Computed values

Formula; Case; Functional; Remark; Reactive adsorption energy relative to the gas-phase molecule (negative = exothermic) [eV]
SiCl4/a-Al2O3, clean amorphous surface; coverage 0.90 per nm², reacted: split into SiCl2 (on O) and 2 × Cl (on Al), 2 Si-Cl bonds opened; RPBE-D3//r2SCAN+rVV10; "not checked against measurements; one small patch, and a learned potential made the glass; other products may be lower"; -2.52
SiMe3(NMe2) adsorbed on bare RuO2(110); coverage 0.85 per nm², reacted: split into SiC3H9 (on O) and C2H6N (on Ru), 1 Si-N bond opened; vdW-DF2; "the same calculation in r2SCAN+rVV10 missed its lab check; other products may be lower"; -2.82